Simulation summary

- Ca3CdO4 in Pmmm, (001) biaxial strain, ε = -0.5%: DFT (PBEsol) volume 13.2 Å³ per atom